TiNbV4 (F-43m) by PBEsol -> density of states N(E) averaged over approximately EF ± 0.4 eV 1.575 states/eV per atom
rock salt InAs, Si on the In site, 6.25% Si substitution by r2SCAN (remark: doubtful: the k-mesh, or the interpolation on it, may be too coarse) -> density of states N(E) averaged over approximately EF ± 0.4 eV 0.498 states/eV per atom
barium gold germanide (BaAu3Ge) (C2/m) by LDA -> density of states N(E) averaged over approximately EF ± 0.4 eV 0.381 states/eV per atom
Ti3CrC3N (Cm) by PBEsol -> density of states N(E) averaged over approximately EF ± 0.4 eV 0.339 states/eV per atom, maximum atom-resolved spin moment 1.602 Bohr magnetons